The reaction Cl* + H* → HCl(g) (recombinative desorption) at the two atoms of one dimer (Si-Cl and Ge-H) on Si(001)-(2×1) with all other surface sites capped by Cl (surface supercell of 2.36 nm²) was studied in r²SCAN+rVV10, where its transition-state interatomic distance of the Cl–H bond made in the reaction equals 1.34 Å, its d(Ge–H) at the TS (bond cleaved) equals 2.45 Å, its d(Si–Cl) at the TS (bond cleaved) equals 2.45 Å and its lower limit of the transition-state imaginary frequency equals 93 cm⁻¹.